DFT results

Formula; Space group; Case; Functional; Remark; Formation energy with Fermi level in mid gap [eV]
orthorhombic Sb2Se3; Pnma; Te on Sb's site, site 4c at 0.03 0.25 0.17, in the growth that favours it most; r²SCAN+rVV10 with HSE06 band edges; further charges may be stable; 0.38